AgAuCuSn(11-20) slab (space group P3m1), 8.4 Å film | PBEsol | average nearest-neighbor distance ⟨d_NN⟩: 2.568 Å | film thickness (nucleus to nucleus): 6.368 Å | min. internuclear distance: 2.521 Å
cadmium iodide (space group P-3m1), nanosheet, 2 layers | HSE06+D3 | average nearest-neighbor distance ⟨d_NN⟩: 3.002 Å | thickness between the outermost atoms: 10.45 Å | average interlayer distance d: 7.027 Å
FeTa2O6 (space group C2/m), (010) surface, 7.5 Å film | r²SCAN | average nearest-neighbor distance ⟨d_NN⟩: 1.872 Å | film thickness (nucleus to nucleus): 5.989 Å | min. internuclear distance: 1.773 Å
Ca5MgS6(010) slab (space group C2/m), 11.8 Å film | HSE06 | average nearest-neighbor distance ⟨d_NN⟩: 2.694 Å | film thickness (nucleus to nucleus): 9.882 Å | min. internuclear distance: 2.552 Å
Ti2AlC(11-20) slab (space group R3m), 7.6 Å film | r²SCAN | average nearest-neighbor distance ⟨d_NN⟩: 2.208 Å | film thickness (nucleus to nucleus): 6.031 Å | min. internuclear distance: 1.988 Å
YSc3Ni4(10-10) slab (space group R-3m), 5.1 Å film | r²SCAN | average nearest-neighbor distance ⟨d_NN⟩: 2.500 Å | film thickness (nucleus to nucleus): 4.604 Å | min. internuclear distance: 2.351 Å
MgZrAl(10-10) slab (space group P-62m), 6.8 Å film | r²SCAN | average nearest-neighbor distance ⟨d_NN⟩: 2.837 Å | film thickness (nucleus to nucleus): 5.059 Å | min. internuclear distance: 2.776 Å
cesium zirconium chloride(111) slab (space group Fm-3m), 12.0 Å film | HSE06 | average nearest-neighbor distance ⟨d_NN⟩: 2.739 Å | film thickness (nucleus to nucleus): 9.031 Å | min. internuclear distance: 2.457 Å
L12-ordered CrPt3(311) slab, 3.5 Å film | PBEsol | average nearest-neighbor distance ⟨d_NN⟩: 2.567 Å | film thickness (nucleus to nucleus): 2.211 Å | min. internuclear distance: 2.519 Å
Zr8CN2 (space group C2/m), (001) surface, 4.9 Å film | r²SCAN | average nearest-neighbor distance ⟨d_NN⟩: 2.244 Å | film thickness (nucleus to nucleus): 2.687 Å | min. internuclear distance: 2.217 Å
Mg6InGa5(010) slab (space group C2/m), 12.9 Å film | r²SCAN | average nearest-neighbor distance ⟨d_NN⟩: 2.916 Å | film thickness (nucleus to nucleus): 11.19 Å | min. internuclear distance: 2.876 Å
PdZn3(111) slab (space group Pm-3m), 6.6 Å film | r²SCAN | average nearest-neighbor distance ⟨d_NN⟩: 2.647 Å | film thickness (nucleus to nucleus): 4.734 Å | min. internuclear distance: 2.583 Å